Task: estimate the PBEsol on HSE06 geometries result for Zn_{Si}–Fe_{i} in silicon-I (charge -1, spin 3/2, about C3v symmetry, nucleus: Si with 4 Si at 2.34 to 2.37 Å, 4.44 Å from the atom with the most spin, mean of 6 alike).
Answer: atomic spin population (Voronoi partitioning) 0.013 electrons